Computed values

With rev-vdW-DF2, we obtain for Co(CH3NC(CH3)NCH2) adsorbed on Co/Si-terminated CoSi(100) precovered with 6.8 SiCl per nm² (1.17 nm² cell) (remark: the layer has a lower arrangement that the search missed) an intra-adsorbate Co–N bond length of 1.89 angstrom.